Calculated properties

[DD-RSH-CAM, as a correction to r²SCAN] BaAs2N4 (I422), (100) surface: DD-RSH-CAM ionization potential of the most stable surface = 7.29 eV, electron affinity χ calculated with DD-RSH-CAM = 2.23 eV